First-principles data

formula & space group & system & theory & remark & result & measured \\
\hline
TiSnSe4 & P3m1 & neutral Sn vacancy, 24-atom cell, from the pure elements & SevenNet-0+D3(BJ) (machine-learned potential) & - & defect formation energy 2.36 eV & - \\
Li$_{2}$GaAlO$_{4}$ & C2/m & - & DFT (r2SCAN) & - & average electron effective mass 0.48 m_e & - \\
niobium carbide & I4/mmm & neutral carbon vacancy (VC), under +1.6% of biaxial strain in the (001) plane, 32-atom cell & DFT-PBEsol & - & density of states within about 0.4 eV of the Fermi energy 0.377 states/eV per atom & - \\
Co2NiSi6 & I4/mmm & - & DFT-PBEsol & - & density of states within about 0.2 eV of the Fermi energy 0.240 states/eV per atom & - \\
Ni$_{3}$AgAl$_{4}$ & Cmmm & - & DFT-PBEsol & - & lattice constant a 5.988 Å; b 11.81 Å; c-axis lattice parameter 2.877 Å; D$_{calc}$ 6.395 g/cc; average nearest-neighbor distance ⟨d$_{NN}$⟩ 2.519 Å; mean Ag–neighbor distance (14 nearest neighbors) 2.778 Å & - \\
CdZnTe$_{2}$ & R3m & - & DFT-PBE & - & atomic volume 32.8 Å^3/atom & - \\
MgZnO$_{2}$(110) surface & P4/mmm & 8.6 Å film & hybrid DFT (HSE06) & - & electron affinity 2.85 eV & - \\
Cd$_{2}$SeTe(11$\bar{2}$0) surface & P3m1 & 4.4 Å film & DFT (r2SCAN) & - & surface energy per unit area 0.23 J m-2 & - \\
B3 magnesium selenide(110) surface & - & 12.6 Å film & RPBE & doubtful: it includes the strain energy of another functional's geometry & surface energy per unit area 0.37 J m-2 & - \\
GeBi2Te4 & - & sheet, under +1% of biaxial strain in its plane & DFT-PBE & - & IP 4.38 eV & - \\
PbSnS$_{2}$(010) surface & Amm2 & 8.1 Å film & rVV10 & - & IP 5.38 eV & - \\
ZnHg$_{2}$S$_{2}$Se & P1 & - & DFT-PBEsol & - & D$_{calc}$ 6.985 g/cc; average nearest-neighbor distance ⟨d$_{NN}$⟩ 2.414 Å; lattice constant a 7.060 Å; b 7.063 Å; c-axis lattice parameter 7.082 Å; mean Hg–neighbor distance (4 nearest neighbors) 2.576 Å & - \\
low quartz (silica) & - & (0001) surface, 5.5 Å film & DFT-PBEsol & - & electron affinity 4.74 eV & SiO2 (amorphous): electron affinity 0.9 eV (298 K) \\
hafnium titanate(001) surface & C2/m & 21.7 Å film & DFT-PBEsol & - & surface energy per unit area 0.95 J m-2 & - \\
CdPbSnS$_{3}$ & Pm & - & DFT (r2SCAN) & - & atomic volume 24.5 Å^3/atom & - \\
Y$_{3}$InN$_{4}$ & Pm$\bar{3}$m & - & WC & - & calculated electronic band gap 0.00 eV & - \\
BaMg$_{2}$ & - & (10$\bar{1}$0) surface slab, about 11 Å thick, with In for the outermost Mg & DFT (LDA) & - & work function φ 2.72 eV & - \\
PtCuAl3 & P3m1 & - & DFT (r2SCAN) & - & density of states within about 0.4 eV of the Fermi energy 0.188 states/eV per atom & - \\
InGaAlAs$_{3}$(11$\bar{2}$0) surface & P3m1 & 6.2 Å film & DFT-PBE & - & IP 5.03 eV & - \\
GeSi$_{11}$ & P3m1 & substitutional bismuth on the germanium site (BiGe), 1 in 4 & DFT (LDA) & - & energy of substitution 1.59 eV & - \\
In$_{2}$AlNP$_{2}$(11$\bar{2}$0) surface & P3m1 & 7.7 Å film & HSEsol & - & calculated electronic band gap 1.60 eV & - \\
GaAs & - & (110) film, about 10 Å thick, with P for the outermost As & DFT (LDA) & - & IP 5.31 eV & - \\
RuRh & R-3m & (11-20) surface, 5.3 Å film & DFT-PBE & - & work function φ 4.43 eV & - \\
marcasite-type osmium diphosphide & - & neutral antisite osmium on the phosphorus sublattice (OsP), 24-atom cell & DFT (r2SCAN) & - & mean outward NN displacement Δr around the defect 0.073 Å; displacement d$_{max}$ of the most displaced host atom 0.139 Å & - \\